I atom transfer from adsorbed SiHI2 to the Si-terminated (112) surface of tetragonal WSi2, leaving SiHI*
functional: RPBE//rev-vdW-DF2
remark: the path may rise further; only an estimate, as no saddle converged
activation barrier from the adsorbed reactant: 0.63 eV

β-Ga2O3 (C2/m), C on O's site next to interstitial H, charge +3, at a 3-fold site of O, C1 but nearly Cs symmetry, local vibrational mode: the 4th highest of 5
functional: DFT (r2SCAN)
remark: its lab check passed, but had no case like this
harmonic wavenumber: 966 cm-1
harmonic wavenumber (¹³C in place of ¹²C at the defect's C): 942 cm-1

SiH3SiH2/Ir(111) with 1.9 acac nm⁻² preadsorbed, 1.61 nm² cell, acac: acetylacetonate
functional: rev-vdW-DF2
remark: an adsorbed state may be short-lived; only a state on top of the layer, and a chemisorbed one may have been missed
net Bader charge on the adsorbate: 0.01 e
work function change on adsorption: 0.14 eV
highest harmonic wavenumber of the adsorbate: 2158 cm-1

wurtzite AlN with Zn on 25% of the cation sites and Ti on 25% of the cation sites, stress-free, one quasi-random Al24Zn12Ti12N48 cell
functional: r2SCAN+rVV10
density: 4.152 g/cm³
effective polar phonon frequency (perpendicular to c): 591 cm-1
effective polar phonon frequency (along c): 522 cm-1

gaseous NbS, name: niobium monosulfide
functional: ωB97X-D3(BJ)
zero-point energy: 0.036 eV
harmonic wavenumber: 588 cm-1

aqueous [Si(C4H4O5)(OH)3]⁻ ion, trigonal bipyramidal, singlet, ligand bound by 1 alcohol O and 1 carboxyl O, protonated at carboxyl O; ligand, in any protonation state: L-malate
functional: B3LYP-D4/C-PCM with no outer waters
O-H bond length of the most positive H: 0.977 Å
zero-point energy: 347.4 kJ/mol
coordination number of Si: 5

F on O's site in amorphous In-Ga-Zn oxide (In:Ga:Zn = 1:3:2), at an O site originally bonded to Ga at 1.87 Å, In at 2.07 Å, In at 2.07 Å, Fermi level at the conduction band minimum, against ½F2 and ½O2
functional: DFT (r2SCAN)
remark: a learned potential made the glass; not checked against measurements; one site in one model; the ion has left its site, so it's more like an interstitial near a neutral vacancy
formation energy (charge -1): 0.26 eV

amorphous SiO2 surface bearing 4.1 OH groups per nm², reaction [C4H7O2]* + Mo(CO)6 → [C4H7O2]Mo(CO)5* + CO at a full inhibitor layer of butanoic acid (bound by nPrCOOH + OH* → C4H7O2* + H2O; 3.4 per nm²), 1.45 nm² cell, gas at 10 Pa
functional: transition-state theory on r2SCAN+rVV10
remark: not checked against measurements; an unconfirmed saddle; one patch of a glass that a learned potential made; the slab has a lower form; with estimated vibrations
Arrhenius activation energy of the reaction from the adsorbed state (250 °C): 0.96 eV
log10 of the prefactor of the reaction from the adsorbed state in s⁻¹ (250 °C): 12.8
log10 of the rate constant of the reaction from the adsorbed state in s⁻¹ (250 °C): 3.6
log10 of the reverse rate constant in s⁻¹ (250 °C): 11.3
log10 of the reaction probability per collision (250 °C): -8.7

unmodified cobalt (0001), ordered monolayer of the phosphonic acid C8H19O3P (R-PO(OH)2 → RPO3* + H2, R = octyl), 3.81 molecules per nm², 1 per cell
functional: rev-vdW-DF2
remark: not checked against measurements; uncertain by about 0.2 μB
change in the ferromagnetic slab's spin moment on coating: 0.2 μB per molecule

bare Cu(111), C atom (in C3H9GeO3; bonded to 3 H and O; one of 3 alike) of reacted Ge(OMe)4 (split into C3H9GeO3 (on Cu) and CH3O (on Cu)), coverage 1.14 per nm²
functional: r2SCAN on r2SCAN+rVV10 geometries
remark: other products may be lower; the hole is probably overscreened in this small cell; a charge-transfer final state, so the main line may lie higher
Bader charge of C (with the core hole, counting its charge): -0.58 e
adsorbate's gain of Bader electrons with the core hole (which overstates the charge transfer): 0.56

non-defect Zn-O bond near the interface of a-In3GaZn2O8 covered by a-Al2O3, 0.6 Å into the amorphous In3GaZn2O8 from interface 2, total charge 0, reaction: Zn-O + H2 → Zn-H + H-O
functional: HISS
remark: one path at one site in one model; may include a change elsewhere in the stack; not checked against measurements
energy of the transition state relative to the neutral site alone and H2 in the gas: 1.82 eV
energy of the final state relative to the neutral site alone and H2 in the gas: 0.66 eV

adsorbate-free Cu(111) against model SiOCH (methylated a-SiO2, 2.8 Si-bound CH3 and 1.4 OH per square nanometre), initial uptake of bis(ethylcyclopentadienyl)ruthenium after the inhibitor butylphosphonic acid (100 Pa; a layer with a one-molecule gap in each cell wherever it stays, which leaves SiOCH with none), precursor at 10 Pa
functional: transition-state theory on optB88-vdW//r2SCAN+rVV10 (no better than guessing on published processes)
remark: r2SCAN+rVV10 missed its lab check on sticking probabilities; first steps on ideal surfaces, not a film's selectivity; one patch of a glass that a learned potential made; the slab may have a lower form; this approach missed its lab check on selectivity; uptake on Cu(111) is rough; uptake on SiOCH may be too high
log10 of the uptake rate on Cu(111) over that on SiOCH (250 °C): -9.5
log10 of the uptake rate on Cu(111) over that on SiOCH (350 °C): -8.6

beta-Si3N4, niobium-on-silicon substitution (Nb_Si), net spin 2 μB at charge -1 and 1 μB at charge -2
functional: hybrid DFT (HSE06)
mass-weighted displacement ΔQ between the charge states (-1/-2): 2.17 amu^½ Å
largest displacement of an atom between the charge states (-1/-2): 0.17 Å

gas-phase ion-pair formation e⁻ + BMe(NEtMe) → BMe⁺ + NEtMe⁻ + e⁻
functional: B2GP-PLYP-D3(BJ)//ωB97X-D3(BJ)
remark: not checked against measurements
thermochemical threshold energy at 0 K: 12.23 eV

Rh (Fm-3m), off-center O on Rh's site
functional: RPBE
remark: not checked against measurements
formation energy relative to that of O's most stable site: 0.21 eV

fluorinated monoclinic HfO2(-111) surface at a F coverage of 18.3 nm⁻², reaction Hf* + 4 F* + 3 H(Me2amd)(g) → Hf vacancy + HfF(Me2amd)3(g) + 3 HF(g) (Me2amd = N,N'-dimethylacetamidinate) at a top Hf atom (originally bonded to already come out onto the surface, 6.3 Å from its site, and has 6 F), in a rebuilt form of the surface, 1.31 nm² cell
functional: r2SCAN+rVV10
remark: this method missed its lab check on which materials etch; the surface has many rebuilt forms, and lower ones may exist; the surface is metastable, as it has a lower form
overall reaction energy per atom removed: 4.10 eV

orthorhombic Sb2Se3, yttrium-on-antimony substitution (Y_Sb), on the 4c site with 6 Se neighbours at a mean 2.95 Å
functional: r2SCAN+rVV10
Bader charge of the Y atom (defect charge +2): 1.95 e
Bader charge of the Y atom (defect charge 0): 1.95 e
Bader charge of the Y atom (defect charge -2): 1.92 e

surface step CH3C(C)CC(CH2)CH2* + O* → CH3C(C)CC(CH)CH2* + OH* on the (10-15) face of ruthenium
functional: harmonic transition-state theory on RPBE//rev-vdW-DF2
log10 of the forward rate constant in s⁻¹ (200 °C, per site at unit coverages): -3.6
log10 of the forward rate constant in s⁻¹ (300 °C, per site at unit coverages): -0.6
log10 of the forward rate constant in s⁻¹ (400 °C, per site at unit coverages): 1.5
log10 of the backward rate constant in s⁻¹ (300 °C, per site at unit coverages): 1.9

polar orthorhombic (Pca21) HfO2 with Sc on 3.12% of the cation sites and Ta on 3.12% of the cation sites, stress-free, one quasi-random Hf30ScTaO64 cell, uniform polarization reversal through the tetragonal structure
functional: DFT (PBEsol)
remark: not checked against measurements
switching barrier: 78.8 meV per formula unit
energy of the reversed state relative to the start, with the dopants left in place: -0.2 meV per formula unit
spontaneous polarization (half the charge switched along c): 54.5 μC/cm²

monoclinic ZrO2 (P21/c), As on Zr's site, charge +1
functional: DFT (r2SCAN)
Bader charge of O (mean over 2 atoms 1.8 Å from the defect's centre): -1.25 e
Bader charge of O (mean over 3 atoms 1.9 Å from the defect's centre): -1.26 e
Bader charge of O (one atom 2.1 Å from the defect's centre): -1.29 e
Bader charge of O (one atom 3.0 Å from the defect's centre): -1.28 e
Bader charge of Zr (one atom 3.2 Å from the defect's centre): 2.66 e
Bader charge of Zr (one atom 3.3 Å from the defect's centre): 2.67 e

vacant Ti site on the Si–Ti-terminated (001) surface of TiSi2 in the C49 structure, ideal cut
functional: DFT (r2SCAN)
remark: this method missed its lab check on pure metals' adatoms; a lower path may exist; a lower form of the defect may exist; may not be converged with the cell's size; uses lower magnetic states in which it wasn't relaxed; this ideal face wouldn't be stable in equilibrium
activation energy of diffusion, formation plus migration (along [100], stoichiometric crystal at 300 °C): 2.88 eV

H-passivated Si(001)-(2×1) with +1.5% biaxial in-plane strain, neutral C atom on Si's site, 2.44 nm² cell
functional: RPBE//r2SCAN+rVV10
remark: r2SCAN+rVV10 missed its lab check
segregation energy from the ninth atomic layer to the sixth atomic layer (negative if favourable): -0.03 eV

amorphous Al2O3 with 7.2 F per nm², reaction MoO2Cl2 → MoO2Cl* + Cl* at a full inhibitor layer of aniline (bound by aniline → aniline*; 0.9 per nm²), 1.11 nm² cell, gas at 10 Pa
functional: transition-state theory on r2SCAN+rVV10
remark: not checked against measurements; from a constrained structure, not a true saddle; in the adsorbed product the ligand only bridges to the surface; one patch of a glass that a learned potential made; the constraint may raise the top; the product can fall back, so it assumes a further step that takes 1 s; the slab has a lower form; with estimated vibrations
log10 of the net rate per site in s⁻¹, ignoring competing reactions (250 °C): -7.1
log10 of the net rate per site in s⁻¹, ignoring competing reactions (400 °C): -8.5
log10 of the net rate per site in s⁻¹, ignoring competing reactions (550 °C): -9.3

the gas-phase reaction NiCl2(cod) → NiCl2 + cod, cod: 1,5-cyclooctadiene
functional: ωB97M(2)//PBE0-D3(BJ)
remark: not checked against measurements; a ground state's spin is unsure
bond dissociation enthalpy at 298 K: 133.0 kJ/mol

amorphous In-Ga-Zn oxide (In:Ga:Zn = 1:1:4), O atom (neighbours Ga at 1.85 Å (which has 4 O), Ga at 1.88 Å (3 O), Zn at 2.01 Å (5 O); 2.78 Å from the defect) at an O vacancy (charge 0; the missing O was bonded to 1 In, 1 Ga and 1 Zn; nearest metals Ga at 1.4 Å, In at 1.8 Å, Zn at 2.5 Å, In at 3.5 Å and In at 3.5 Å), 1 eV broadening, energy scale calibrated to ZnO's measured peak
functional: r2SCAN with a full core hole
remark: not checked against measurements; a learned potential made the glass
peak cross-section of the O K-edge absorption (1st of 3 peaks): 1.18 Mb
peak cross-section of the O K-edge absorption (2nd of 3 peaks): 1.18 Mb
peak cross-section of the O K-edge absorption (3rd of 3 peaks): 0.45 Mb

gaseous Ni(CO)(N2), name: carbonyl(dinitrogen)nickel
functional: ωB97X-D3(BJ)
zero-point energy: 0.422 eV
lowest harmonic wavenumber: 37 cm-1
highest harmonic wavenumber: 2425 cm-1

amorphous InGaZnO4, O atom (bonded to 1 In and 2 Zn; to 1 In and 3 Zn without the defect; 1.77 Å from the defect) at an O vacancy holding two H (charge +2; as one H on metal and a hydroxyl; the missing O was bonded to 3 In and 1 Ga; nearest metals In at 2.1 Å, In at 2.2 Å, Ga at 2.3 Å, In at 2.4 Å and Ga at 3.4 Å)
functional: LAK on r2SCAN geometries
remark: such values missed their lab check; a learned potential made the glass
quadrupole coupling C_Q of ¹⁷O: 3.60 MHz

gas-phase reaction Al(OiPr)3 → AlH(OiPr)2 + Me2CO
functional: r2SCAN-D4//PBE0-D3(BJ)
remark: not checked against measurements
reaction enthalpy at 298 K: 179.0 kJ/mol

gas-phase dissociative electron attachment e⁻ + AlMe2(StBu) → AlMe(StBu) + CH3⁻
functional: r2SCAN-D4//ωB97X-D3(BJ)
remark: not checked against measurements
thermochemical threshold energy at 0 K: 3.31 eV

one In atom on suspended single-layer 1H-WSe2 with a vacancy cluster of one W plus three nearest-neighbour Se atoms, cut from the top face, at the transition state for passing through
functional: r2SCAN+rVV10
height above the sheet's mid-plane: 1.54 Å
Bader charge of In: 0.53 e
Hirshfeld moment of In: 0.34 μB
net spin moment: 1 μB
shortest In-Se distance: 2.79 Å
shortest In-W distance: 2.87 Å

rutile TiO2, (111) film at 0% biaxial strain, space group P42/mnm
functional: DFT (LDA)
remark: not checked against measurements
strain energy relative to the stress-free cell: 0.0 meV per formula unit
mean in-plane stress (positive if tensile): 0.0 GPa

clean (110) InP, reaction GaCl(g) → GaCl* (adsorption of a growth species), 1.47 nm² cell
functional: r2SCAN+rVV10
remark: its k-points omit Γ, so the gap may be too wide
highest occupied level of the slab (before adsorption, relative to vacuum): -5.62 eV
lowest unoccupied level of the slab (before adsorption, relative to vacuum): -3.66 eV
highest occupied level of the slab (with the molecule adsorbed, relative to vacuum): -5.55 eV
lowest unoccupied level of the slab (with the molecule adsorbed, relative to vacuum): -3.68 eV